Within r2SCAN with spin–orbit coupling, Bi1 Sc1 Te3 in R3m (remark: The undoped crystal's own electrons and holes change the coefficient by 10 μV/K or more up to 10¹⁹ per cm³ at 300 K, up to 10¹⁹ at 600 K and up to 10²⁰ at 900 K, and the second set's often at heavier doping and lower temperature too. Those values hang on the gap, and on giving electrons and holes the same relaxation time. r2SCAN usually makes a gap too narrow. HSE06 gives these bands a gap of 0.02 eV) is found to have a undoped Seebeck coefficient with scattering by density of states (900 K) of 8 μV/K. Cr1 Mn1 P2 in P2₁/m was studied in r2SCAN with spin–orbit coupling, where its orbital moments (spins along b, Cr) equals -0.011 μB, its orbital moments (spins along b, Mn) equals 0.012 μB, its orbital moments (spins along [1 0 0.12], Cr) equals -0.013 μB and its orbital moments (spins along [1 0 0.12], Mn) equals 0.008 μB. Within r2SCAN+rVV10 with HSE06 band edges, rhombohedral LaAlO₃(112̄0)/cubic PbSe(110) (remark: this method missed its lab check) is found to have a conduction offset (film less substrate) of 2.43 eV. FeO3 in C2/m was studied in r2SCAN+U+rVV10 shifted to the HSE06 gap, where its refractive index at long wavelengths equals 2.18, its electronic permittivity equals 4.89, its refractive index at 589 nm equals 2.39, its birefringence at long wavelengths equals 0.863, its birefringence at 589 nm equals 1.130 and its Abbe number equals 5.9. Within DFT-r2SCAN, Cs2 Mo3 O12 Se1 in P6₃ is found to have a rms displacement along one axis at 0 K (Cs) of 0.052 Å, a rms displacement along one axis at 0 K (Mo) of 0.035 Å, a rms displacement along one axis at 0 K (Se) of 0.039 Å and a rms displacement along one axis at 0 K (O) of 0.062 Å. Within HSE06 with spin–orbit coupling, p-type carriers in F2 S3 Sn1 Sr2 in Pnma is found to have a Seebeck coefficient at 600 K (doping 1e+18 per cm³) of 718 μV/K, a Seebeck coefficient at 600 K (doping 1e+19 per cm³) of 520 μV/K, a Seebeck coefficient at 600 K (doping 1e+20 per cm³) of 325 μV/K and a Seebeck coefficient at 600 K (doping 1e+21 per cm³) of 154 μV/K. Within DFT-r2SCAN, an interstitial carbon atom in a-N₅₇.₁₄Si₄₂.₈₆ (⟨…⟩ over sites) (remark: the same calculation in HSE06 failed its lab check in oxides; a learned potential made the glass) is found to have a transition level above valence band (+2/+1) of 0.42 eV, a transition level above valence band (+1/0) of 0.73 eV, a transition level above valence band (0/-1) of 1.99 eV, a transition level above valence band (-1/-2) of 1.81 eV, a transition level above valence band (+2/0) of 0.58 eV and a transition level above valence band (+1/-1) of 1.36 eV. Fe₆₇W₈Zr₅B₂₀ metallic glass was studied in DFT-r2SCAN (remark: a learned potential made the glass; the density missed its lab check), where its Young's modulus equals 160.969 GPa, its mean coordination by solid-angle shells equals 12.050 and its mean bond length by solid-angle shells equals 2.528 Å. Within GW (G₀W₀@r2SCAN), La3 O6 Sc1 in R3̄ is found to have a theoretical least direct gap of 6.00 eV, a theoretical band gap with spin-orbit coupling of 5.99 eV and a theoretical least direct gap with spin-orbit coupling of 5.99 eV. cubic CsPbBr₃(100)/orthorhombic Ba₃P₄(010) was studied in r2SCAN+rVV10 with HSE06 band edges (remark: this method missed its lab check), where its conduction offset (film less substrate) equals -0.63 eV. Au1 Ge1 Zr1 in Pnma was studied in DFT-r2SCAN, where its quadrupole coupling size (Au) equals 120 MHz and its highest NQR line (Au) equals 62.3 MHz. Ir-193 Moessbauer spectrometry of Ca1 Ir1 Si2 Zn1 in I4̄m2 was studied in DFT-r2SCAN, where its quadrupole splitting (Ir) equals -1.87 mm/s, its field gradient Vzz (Ir) equals -12.1 ×10²¹ V/m² and its field gradient's asymmetry (Ir) equals 0.00. Within r2SCAN+rVV10, Ba3SrZn2 in P4mm is found to have a mean Bader basin volume (Ba) of 41.1 Å³, a mean Bader basin volume (Sr) of 34.7 Å³ and a mean Bader basin volume (Zn) of 44.3 Å³. AuIrSe2 in R-3m was studied in DFT-r2SCAN, where its quadrupole coupling size (Ir) equals 277 MHz and its highest NQR line (Ir) equals 139 MHz. Bi2 Ca3 Sb1 in P6₃/mcm was studied in r2SCAN+rVV10, where its daylight through a 10 nm film equals 61 %. A neutral missing aluminum atom in Al1 As1 Se1 Zn1 in R3m (Al-rich chemical potentials) was studied in DFT-r2SCAN, where its formation energy equals 4.53 eV.